Computed values

ordered Hg0.5Cd0.5Te (R3m, rhombohedral), temperature: 300, doping: 20
functional: r2SCAN
complexity factor with 10²⁰ holes per cm³ at 300 K: 1.4
ratio of the best axis's peak power factor with holes at 300 K to the worst axis's at that doping: 1.1
two-signed Seebeck coefficient at 300 K: -36 μV/K

Hf4Te3Se5 (R3m)
functional: Boltzmann transport at a constant relaxation time (r2SCAN's bands fitted to HSE06's, with spin-orbit coupling)
complexity factor with 10²⁰ holes per cm³ at 300 K: 0.8

Hf3S4 (Pnnm, orthorhombic)
functional: Boltzmann transport at a constant relaxation time (r2SCAN's bands fitted to HSE06's, with spin-orbit coupling)
complexity factor with 10²⁰ holes per cm³ at 300 K: 2.4

GaSn2Bi (I-42d, tetragonal)
functional: Boltzmann transport at a constant relaxation time (r2SCAN's bands fitted to HSE06's, with spin-orbit coupling)
complexity factor with 10²⁰ holes per cm³ at 300 K: 1.3

Al2Si7As2 (R3m)
functional: Boltzmann transport at a constant relaxation time (r2SCAN's bands fitted to HSE06's, with spin-orbit coupling)
complexity factor with 10²⁰ holes per cm³ at 300 K: 0.7

CdPo (cadmium polonide) (F-43m, cubic)
functional: Boltzmann transport at a constant relaxation time (r2SCAN's bands fitted to HSE06's, with spin-orbit coupling)
complexity factor with 10²⁰ holes per cm³ at 300 K: 1.3